First-principles data

monoclinic AlBN2 in #7, (010) facet, 5.6 Å film
functional: r2SCAN+rVV10
calculated direct gap Eg,dir: 3.509 eV

Sr2AgO2Br in R-3m, (11-20) surface, 4.0 Å film
functional: HSE12s
calculated direct gap Eg,dir: 3.259 eV